r²SCAN run on CaF2 (Fm-3m), vacancy of F, net spin 1 μB at charge 0 and 0 μB at charge -1 (remark: such values missed their lab check) finished: full width at half maximum of the emission band at 0 K for hole capture at charge -1 = 0.57 eV
DD-r2SCAN run on monoclinic HfO2 (P21/c), Y on Hf's site next to a vacancy of O, on the O site with 3 Hf neighbours at a mean 2.08 Å, net spin 0 μB at charge +1 and 1 μB at charge 0, in a metastable form at charge 0 (remark: the host also self-traps holes; such values missed their lab check) finished: full width at half maximum of the emission band at 0 K for hole capture at charge 0 = 0.53 eV
DD-r2SCAN run on diamond cubic Si (Fd-3m, cubic), pair made of a substitutional Au impurity and a substitutional N impurity, spin-polarized, total moment 1 μB at charge state +1 and 2 μB at charge state 0 (remark: the spin is unsure; such values missed their lab check) finished: 0 K emission peak width (FWHM) for capture of a CBM electron by the +1 charge state = 0.11 eV
r²SCAN run on orthorhombic N2OSi2 (Cmc21, orthorhombic), Fe on the Si site, spin-polarized, total moment 4 μB at charge state 0 and 5 μB at charge state -1 (remark: such values missed their lab check) finished: 0 K emission peak width (FWHM) for capture of a CBM electron by the 0 charge state = 0.57 eV
HSE run on HfZrO4 (Pc), Y on Zr's site next to a vacancy of O, on the O site with 1 Hf + 2 Zr neighbours at a mean 2.11 Å, net spin 0 μB at charge -1 and 1 μB at charge -2, in a metastable form at charge -1 (remark: one charge is never the lowest (negative U); the pair isn't bound at some charges; the host also self-traps holes; such values missed their lab check) finished: full width at half maximum of the emission band at 0 K for hole capture at charge -2 = 0.49 eV
r²SCAN run on 4H-SiC (P63mc), Al on Si's site next to Al on Si's site, on the quasi-cubic site of Si and the quasi-cubic site of Si, net spin 2 μB at charge 0 and 1 μB at charge -1, in a metastable form at charge -1 (remark: the spin is unsure; a lower electronic state was found; such values missed their lab check) finished: 0 K emission peak width (FWHM) for capture of a CBM electron by the 0 charge state = 0.25 eV
DD-r2SCAN run on wurtzite AlN, Ag on the Al site, spin-polarized, total moment 3 μB at charge state +1 and 2 μB at charge state 0 (remark: such values missed their lab check) finished: 0 K emission peak width (FWHM) for capture of a CBM electron by the +1 charge state = 0.46 eV, full width at half maximum of the emission band at 0 K for hole capture at charge 0 = 0.45 eV
r²SCAN run on wurtzite GaN (P63mc, hexagonal), pair made of Zn on the Ga site and a Ga vacancy, total magnetic moment 2 μB for q = -2 and 1 μB for q = -3, metastable configuration at q = -3 (remark: the pair isn't bound at some charges; such values missed their lab check) finished: full width at half maximum of the emission band at 0 K for hole capture at charge -3 = 0.30 eV
r²SCAN run on cubic O3Y2, Ge on the Y site, at the Y site with 6 O neighbors (average distance 2.28 Å), spin moment 0 μB in the +1 charge state and 1 μB in the 0 charge state (remark: one charge is never the lowest (negative U); one vibration describes it poorly; the host also self-traps holes; such values missed their lab check) finished: full width at half maximum of the emission band at 0 K for hole capture at charge 0 = 0.46 eV
HISS run on monoclinic O2Zr, interstitial C, total magnetic moment 0 μB for q = 0 and 1 μB for q = -1, metastable configuration at q = 0 (remark: one charge is never the lowest (negative U); a lower electronic state was found; the host also self-traps holes; such values missed their lab check) finished: full width at half maximum of the emission band at 0 K for hole capture at charge -1 = 0.64 eV
r²SCAN run on ZB AsGa, Bi on the Ga site, spin-polarized, total moment 1 μB at charge state +1 and 0 μB at charge state 0 (remark: such values missed their lab check) finished: 0 K emission peak width (FWHM) for capture of a CBM electron by the +1 charge state = 0.11 eV, full width at half maximum of the emission band at 0 K for hole capture at charge 0 = 0.11 eV
DD-r2SCAN run on zincite (OZn), pair made of Ga on the Zn site and an O vacancy, spin-polarized, total moment 1 μB at charge state +2 and 0 μB at charge state +1 (remark: one charge is never the lowest (negative U); the pair isn't bound at some charges; such values missed their lab check) finished: 0 K emission peak width (FWHM) for capture of a CBM electron by the +2 charge state = 0.36 eV
DD-r2SCAN run on hexagonal La2O3 (P-3m1, trigonal), Ni on the La site, total magnetic moment 2 μB for q = -1 and 1 μB for q = -2, metastable configuration at q = -1 (remark: it has rearranged away from the named sites; the host also self-traps holes; such values missed their lab check) finished: full width at half maximum of the emission band at 0 K for hole capture at charge -2 = 0.47 eV
HSE run on α-Al2O3 (R-3c, rhombohedral), interstitial Ni, spin-polarized, total moment 1 μB at charge state +3 and 2 μB at charge state +2 (remark: such values missed their lab check) finished: 0 K emission peak width (FWHM) for capture of a CBM electron by the +3 charge state = 0.83 eV
r²SCAN run on c-In2O3, N on the O site, spin-polarized, total moment 1 μB at charge state 0 and 0 μB at charge state -1 (remark: the host also self-traps holes; such values missed their lab check) finished: full width at half maximum of the emission band at 0 K for hole capture at charge -1 = 0.38 eV